DFT results

1. MgCoCl$_4$·8H$_2$O (space group P$\bar{1}$): r²SCAN+U+rVV10 Cl 3p electron count per atom (filled states) 5.6, mean energy of the filled chlorine 3p states measured from the valence band edge -1.39 eV
2. Rb$_2$ThTeO$_6$ (space group Fm$\bar{3}$m): r²SCAN Rb 4p electron count per atom (filled states) 5.9, mean energy of the filled rubidium 4p states measured from the valence band edge -8.60 eV, Th 6d electron count per atom (filled states) 1.5, mean energy of the filled thorium 6d states measured from the valence band edge -2.90 eV, Th 5f electron count per atom (filled states) 0.7, mean energy of the filled thorium 5f states measured from the valence band edge -1.77 eV